a-SiO₂ surface at a coverage of 4.1 F nm⁻², etch step (*O)2SiF2 + HF(g) + HF(g) → (*O)SiF3 + *OH + HF(g) (HF breaking the Si-O back bond, with a second HF as the proton's relay; once the site has reacted with 1 HF), at the Si that starts bonded to F at 1.56, F at 1.57, O at 1.60 and O at 1.60 Å, whose 1.60 Å bond breaks, 1.45 nm² cell; HSE06-D3(BJ)//r²SCAN+rVV10 with a CCSD(T) cluster correction (remark: r2SCAN+rVV10 missed its lab check on barriers; a higher saddle may lie on the way; one patch of a glass that a learned potential made; one site of one small amorphous model; the surface is metastable, as it has a lower form); activation barrier (from the adsorbed state): 1.12 eV; transition-state energy (relative to the separated reactants): 0.43 eV; reverse barrier (from the adsorbed products): 1.37 eV
clean (1̄11)-oriented monoclinic HfO₂ surface, adsorbed product of the step CCTBA → CO* + C11H10Co2O5* (CCTBA dissociates at its Co-C bond), coverage 0.76 per nm²; r²SCAN on r²SCAN+rVV10 geometries (remark: the product may have lower forms); shift of the vacuum level by the adsorbate (relative to the adsorbate-free surface): -0.46 eV